Simulation summary

At the EAM (force field) level, ZrFeCo4 (space group F-43m) shows a ΔH_mix relative to ZrCo5 (F-43m) and ZrFe5 (F-43m) of -42.23 meV/atom, a Poisson's ratio (Voigt–Reuss–Hill average) of 0.335, a polycrystalline P-wave velocity of 5.865 km s⁻¹, a v_t (polycrystal) of 2.920 km s⁻¹ and an elastic Debye temperature θ_D of 419.8 K.